At the HSE06 level, substitutional vanadium on the Si site in a-Si₀.₄N₀.₄O₀.₂ (average over sites) (remark: this method missed its lab check in oxides; a learned potential made the glass) shows a vertical charge transition level above the VBM, charge -2 to -1 of 2.91 eV and an E_CBM − ε_vert(-2→-1) of 1.78 eV.
At the HSE06 level, the Cr_Si defect in a-Si–N (42.9 at.% Si and 57.1 at.% N) (average over sites) (remark: this method missed its lab check in oxides; a learned potential made the glass; often inside a band) shows a vertical charge transition level above the VBM, charge -1 to -2 of 4.48 eV and an E_CBM − ε_vert(-1→-2) of -0.25 eV.